Simulation summary

We ran HSE06 hybrid DFT on AgYbGdS3 (C2/m) and found that its calculated least direct gap is 0.76 eV.